Compound, Space group, System, Method, Result, measured
Heusler Co2FeSn, Fm-3m, (100)-oriented surface, r²SCAN, E_surf 1.67 J/m², -
tetragonal K2HgSnTe4, I-42m, -, r²SCAN+rVV10, volumetric mass density 5.58 g/cm3; energy above the convex hull of competing phases -24 meV/atom; energy of cohesion 2.70 eV per atom, -
SrSiO3, P-1, -, HSE06, computed min. direct gap 6.17 eV; computed Eg^SOC 6.17 eV; volumetric mass density 3.81 g/cm3; energy above the convex hull of competing phases 20 meV/atom, "SrSiO3 (monoclinic, C2/c): density = 3.65 g/cm³"
SrMg2Sb2, P-3m1, -, HSE06, computed min. direct gap 2.21 eV; computed Eg^SOC 1.27 eV, -
monoclinic Nb3WSe8, Cm, "scheme: MBD-FI, parts: layers", HSE06+TS (on r²SCAN+rVV10's structures), HSE06 exfoliation energy E_exf with TS dispersion correction 33.31 meV Å⁻², -
C49 TiSi2, -, -, r²SCAN-L, magnetic moment per atom 0.00 μB/atom, -
tetragonal Ba9Zn4N, I4/m, -, r²SCAN+rVV10, magnetic moment per atom 0.00 μB/atom, -
stannite Cu2CdSnSe4, -, -, "the study of doping limits (r²SCAN, against HSE06's band edges)", n-type doping limit below the CBM -0.04 eV; p-type Fermi-level pinning energy above the valence-band maximum 0.16 eV, -
orthorhombic Sc7As2Te2, Imm2, -, r²SCAN+rVV10, bulk modulus B 82 GPa, -
tetragonal LaMnCuP2, I-4m2, -, r²SCAN, bulk modulus B 90 GPa, -
orthorhombic BaW2O6(TeO3), Pnma, -, r²SCAN, shear modulus μ 43 GPa; modulus of elasticity 108 GPa, -
beta-ZrMo2O8, -, -, r²SCAN+rVV10, volumetric mass density 4.82 g/cm3; energy above the convex hull of competing phases -6 meV/atom; energy of cohesion 6.27 eV per atom, "density = 4.771 g/cm³ (monoclinic, powder, X-ray density, X-ray diffraction)"
tetragonal Ti4CuAg, P4/mmm, -, r²SCAN, shear modulus μ 53 GPa; modulus of elasticity 141 GPa, -
LaMoO4, I41/a, -, HSE06, magnetic moment per atom 0.00 μB/atom, -
hexagonal Zr2Se, P63/mmc, (10-12)-oriented surface, r²SCAN+rVV10, E_surf 1.76 J/m², -
Ti2N, Cmcm, (130) surface, r²SCAN, work function 3.35 eV, -